## CrMn$_{3}$Te$_{8}$ (R$\bar{3}$m), two-dimensional (2D) nanosheet, 2 ML
rVV10 results
net magnetic moment: 0.93 μB per atom